Calculated properties

| crystal | symmetry | theory | remark | lattice constant b [angstrom] |
|---|---|---|---|---|
| Ni₃Al | Cmmm, #65 | PBEsol | doubtful | 6.375 |